Simulation summary

Task: estimate the r²SCAN+rVV10 result for layered hexagonal (held flat) AlN with Er on 33.3% of the cation sites (stress-free, one quasi-random Al32Er16N48 cell) (remark: not checked against measurements).
Answer: total energy relative to the wurtzite structure 202.1 meV per formula unit

Q: What does r²SCAN give for layered hexagonal (held flat) AlN with B on 8.33% of the cation sites, with the dopants filling whole columns along c (stress-free, Al44B4N48 cell) (remark: not checked against measurements)?
A: The total energy relative to the wurtzite structure is 328.3 meV per formula unit.

Q: What does LDA give for layered hexagonal Al<sub>0.75</sub>Sc<sub>0.25</sub>N (layers constrained to be planar) doped with 6.25% Mg on the cation sublattice and charge-compensated by 2.08% vacancies on the N sublattice (cell and ions relaxed to zero stress, single Al<sub>33</sub>Sc<sub>12</sub>Mg<sub>3</sub>N<sub>47</sub> SQS cell) (remark: not checked against measurements)?
A: The total energy relative to the wurtzite structure is 39.1 meV per formula unit.

Q: What does r²SCAN give for (Zn, O)-codoped zb-Al<sub>0.75</sub>Sc<sub>0.25</sub>N (Zn on 4.17% of cation sites, O on 4.17% of anion sites) (cell and ions relaxed to zero stress, single Al<sub>34</sub>Sc<sub>12</sub>Zn<sub>2</sub>N<sub>46</sub>O<sub>2</sub> SQS cell) (remark: not checked against measurements)?
A: The total energy relative to the wurtzite structure is 95.9 meV per formula unit.

Q: What does r²SCAN+rVV10 give for AlN with 16.7% cation-site Nd doping in the layered-hexagonal (h-BN-type) phase, layers held planar (cell and ions relaxed to zero stress, single Al<sub>40</sub>Nd<sub>8</sub>N<sub>48</sub> SQS cell) (remark: not checked against measurements)?
A: The total energy relative to the wurtzite structure is 302.2 meV per formula unit.

Q: What does r²SCAN give for ZnO with 50% cation-site Cd doping in the layered-hexagonal (h-BN-type) phase, layers held planar (cell and ions relaxed to zero stress, single Zn<sub>24</sub>Cd<sub>24</sub>O<sub>48</sub> SQS cell) (remark: not checked against measurements)?
A: The total energy relative to the wurtzite structure is 68.1 meV per formula unit.

Q: What does r²SCAN+rVV10 give for layered hexagonal (held flat) Ga0.75Sc0.25N with Gd on 2.08% of the cation sites (stress-free, one quasi-random Ga35Sc12GdN48 cell) (remark: not checked against measurements)?
A: The total energy relative to the wurtzite structure is 261.2 meV per formula unit.

Q: What does r²SCAN+rVV10 give for cubic (B1) Al<sub>0.67</sub>Sc<sub>0.33</sub>N with 4.17% cation-site Mg and 4.17% anion-site O substitution (cell and ions relaxed to zero stress, single Al<sub>30</sub>Sc<sub>16</sub>Mg<sub>2</sub>N<sub>46</sub>O<sub>2</sub> SQS cell) (remark: this method missed its lab check)?
A: The total energy relative to the wurtzite structure is 92.3 meV per formula unit.

Task: estimate the r²SCAN result for B3-type Al<sub>0.75</sub>Sc<sub>0.25</sub>N with Gd at 2.08% cation-site occupancy (cell and ions relaxed to zero stress, single Al<sub>35</sub>Sc<sub>12</sub>GdN<sub>48</sub> SQS cell) (remark: not checked against measurements).
Answer: total energy relative to the wurtzite structure 106.8 meV per formula unit

Q: What does LDA give for B3-type Al<sub>0.83</sub>Sc<sub>0.17</sub>N with Lu at 8.33% cation-site occupancy (cell and ions relaxed to zero stress, single Al<sub>36</sub>Sc<sub>8</sub>Lu<sub>4</sub>N<sub>48</sub> SQS cell) (remark: not checked against measurements)?
A: The total energy relative to the wurtzite structure is 88.9 meV per formula unit.

Task: estimate the r²SCAN+rVV10 result for Al<sub>0.67</sub>Sc<sub>0.33</sub>N with 8.33% cation-site In doping in the layered-hexagonal (h-BN-type) phase, layers held planar (cell and ions relaxed to zero stress, single Al<sub>28</sub>Sc<sub>16</sub>In<sub>4</sub>N<sub>48</sub> SQS cell) (remark: not checked against measurements).
Answer: total energy relative to the wurtzite structure 97.9 meV per formula unit

Task: estimate the HSE06 on r²SCAN+rVV10 geometries result for (Ca, O)-codoped zb-AlN (Ca on 4.17% of cation sites, O on 4.17% of anion sites) (cell and ions relaxed to zero stress, single Al<sub>46</sub>Ca<sub>2</sub>N<sub>46</sub>O<sub>2</sub> SQS cell) (remark: not checked against measurements).
Answer: total energy relative to the wurtzite structure 60.2 meV per formula unit

Q: What does r²SCAN give for NaCl-type Al<sub>0.75</sub>Sc<sub>0.25</sub>N with La substituting 2.08% of the cations (cell and ions relaxed to zero stress, single Al<sub>35</sub>Sc<sub>12</sub>LaN<sub>48</sub> SQS cell) (remark: the same calculation in r2SCAN+rVV10 missed its lab check)?
A: The total energy relative to the wurtzite structure is 261.9 meV per formula unit.

Task: estimate the r²SCAN result for B3-type AlN with In at 16.7% cation-site occupancy (cell and ions relaxed to zero stress, single Al<sub>40</sub>In<sub>8</sub>N<sub>48</sub> SQS cell) (remark: not checked against measurements).
Answer: total energy relative to the wurtzite structure 34.0 meV per formula unit

Task: estimate the r²SCAN+rVV10 result for AlN with 16.7% cation-site Ga doping in the layered-hexagonal (h-BN-type) phase, layers held planar (cell and ions relaxed to zero stress, single Al<sub>40</sub>Ga<sub>8</sub>N<sub>48</sub> SQS cell) (remark: not checked against measurements).
Answer: total energy relative to the wurtzite structure 289.1 meV per formula unit

Q: What does r²SCAN+rVV10 give for layered hexagonal (held flat) AlN with compensating vacancies on 4.17% of the cation sites and compensating vacancies on 4.17% of the N sites (Al<sub>46</sub>N<sub>46</sub> supercell, zero stress) (remark: not checked against measurements)?
A: The total energy relative to the wurtzite structure is 135.7 meV per formula unit.